According to transition-state theory on rev-vdW-DF2//r²SCAN+rVV10, the reaction SiH2* → Si* + H2(g) (elimination from an adsorbed fragment; the group's H leaves with one of its own H atoms) bridging neighbouring atoms of two dimers in one row (Ge and Ge) on otherwise bare Si(001)-2×1 with a single-atomic-layer Ge termination (surface cell area 2.36 nm²) (remark: not checked against measurements; the reference surface relaxed to a lower form) has a log10 of the rate constant of crossing the barrier in s⁻¹ (400 °C) of 0.6, a log10 of the rate constant of crossing the barrier in s⁻¹ (600 °C) of 3.6, a log10 of the rate constant of crossing the barrier in s⁻¹ (800 °C) of 5.5 and a log10 of the rate constant of crossing the barrier in s⁻¹ (1000 °C) of 6.9.

According to transition-state theory on rev-vdW-DF2//r²SCAN+rVV10, the reaction AsH2* + H* → AsH* + H2(g) (elimination from an adsorbed fragment; the group's H leaves with the other site's H) at neighbouring atoms of two dimers in one row (Si-AsH2 and Si-H) on otherwise hydrogen-covered silicon (001)-(2×1) surface (surface cell area 2.36 nm²) (remark: not checked against measurements; a spin crossing wasn't calculated; its electronic state is in doubt; the saddle may be that of another motion) has a log10 of the rate constant of crossing the barrier in s⁻¹ (400 °C) of -0.5, a log10 of the rate constant of crossing the barrier in s⁻¹ (600 °C) of 3.0, a log10 of the rate constant of crossing the barrier in s⁻¹ (800 °C) of 5.1 and a log10 of the rate constant of crossing the barrier in s⁻¹ (1000 °C) of 6.6.